{"formula": "Al2 As1 Ga2 N3", "sg": "P3m1, trigonal", "case": "neutral gallium antisite on the aluminum site (4-fold site), 32-atom cell", "xc": "DFT (PBE)", "DOS within ~0.4 eV of E_F [states/eV per atom]": 0.169}
{"formula": "PbSnSeTe", "sg": "R3m", "case": "(11-20) surface, 4.5 Å film", "xc": "DFT (PBE)", "ionization potential (IP) [eV]": 4.68}